Calculated properties

Ra<sub>4</sub>Fe<sub>2</sub>S<sub>4</sub>I<sub>5</sub> (No. 87) by r²SCAN+rVV10 -> 3d-projected electron count per Fe site in the occupied bands 6.4, Fe 3d-band center vs. VBM (occupied states) -3.21 eV, 3p-projected electron count per S site in the occupied bands 5.1, S 3p-band center vs. VBM (occupied states) -2.61 eV, 5p-projected electron count per I site in the occupied bands 5.7, I 5p-band center vs. VBM (occupied states) -2.00 eV
YPdAuSn (No. 216) by r2SCAN meta-GGA -> 5s-projected electron count per Sn site in the occupied bands 1.4, occupied Sn 5s band centre relative to E<sub>F</sub> -7.82 eV, 5p-projected electron count per Sn site in the occupied bands 3.0, occupied Sn 5p band centre relative to E<sub>F</sub> -3.27 eV